Calculated properties

compound; symmetry; functional; remark; result; measured
cubic K2LiCoF6; Fm-3m; r2SCAN+rVV10; -; "maximum phonon frequency ω_max at the Gamma point (no NAC) 559 1/cm; wavenumber of the most intense Raman band 559 1/cm; Raman efficiency of the most intense line above 50 cm⁻¹ 67.2 10⁻⁹ per cm and steradian; differential Raman cross-section per unit volume summed over all non-LO lines above 50 cm⁻¹ 134.7 10⁻⁹ per cm and steradian; integrated intensity of the dominant Raman line normalised to the sum over all lines above 50 cm⁻¹ (LO lines excluded) 50 %"; -
tetragonal MgTiAl2; P4/mmm; GGA-PBEsol; -; "crystallographic density Dx 3.16 g cm⁻³; Fermi-level density of states 0.36 per eV per atom"; -
orthorhombic BiSbO2I2; Pmma; r2SCAN+D4, averaged at 300 K; -; average hole effective mass 0.95 m0; -
ZnInPS; Pmn21; HSE; -; mean atomic volume 22.9 A^3/atom; -
tetragonal CaPbS2; P4/mmm; r²SCAN; -; "maximum eigenvalue of the hole effective-mass tensor 0.15 m0; splitting between the top two valence bands at the VBM 2.10 eV; smallest vertical gap to the next band up among states near the conduction band edge 0.36 eV; minimum splitting between the top two valence bands near the VBM 2.00 eV; r2SCAN mean effective mass m* of the heavier carrier type 0.18 m0"; -
Li5Cd2O4; P2/c; a calculation of effective masses (r2SCAN on HSE06's structure, without spin-orbit coupling); or more; maximum eigenvalue of the hole effective-mass tensor 50 m0; -
tetragonal RuBe12; I4/mmm; GGA-PBE; -; signed spin polarisation of the current (majority +, minority −) 0.0 %; -
Ca3Mg2P8; C2/m; r2SCAN+rVV10; -; calculated energy band gap 1.21 eV; -
orthorhombic Na6MgCH4I8; Imm2; r²SCAN; -; mean atomic volume 28.9 A^3/atom; -
monoclinic Cr2S3; C2/m; r2SCAN+rVV10; -; "crystallographic density Dx 3.83 g cm⁻³; cohesive energy 4.36 eV atom⁻¹"; Cr2S3 (phase not stated): density 3.8 g/cm³, cohesive energy 4.05 eV per atom (heats of formation)
orthorhombic BaYCuTe3; Cmcm; r2SCAN+rVV10; -; "maximum eigenvalue of the hole effective-mass tensor 0.84 m0; splitting between the top two valence bands at the VBM 0.07 eV; smallest vertical gap to the next band up among states near the conduction band edge 0.39 eV; minimum splitting between the top two valence bands near the VBM 0.01 eV; limited conduction-band density-of-states mass 0.58 m0"; -
hexagonal ScVC2; P-6m2; LDA; -; calculated energy band gap 0.00 eV; -